Ag4Ga2Mg5 (space group Pbam, #55) by r2SCAN meta-GGA -> net magnetic moment μ 0.0 Bohr magnetons per atom